First-principles data

Compound  Space group  Functional  Remark  Electron effective mass [m0]
ScNbO4  P-4m2  TPSS  doubtful  0.60
ordered Zr0.5Ti0.5O2  Pmmm, #47  GGA-PBE  doubtful  1.07